| Compound | System | Method | Shortest bond length from Hf to the ligand's carboxyl O [Å] | Longest bond length from Hf to the ligand's carboxyl O [Å] | Bond length from Hf to hydroxide [Å] | Bond length from Hf to water [Å] |
|---|---|---|---|---|---|---|
| [Hf(C2H3O2)2(OH)3(H2O)]⁻(aq) | pentagonal bipyramidal, singlet, ligand bound by 3 carboxyl O; ligand, in any protonation state: acetate | B3LYP-D4/C-PCM with no outer waters | 2.190 | 2.344 | 2.050 | 2.351 |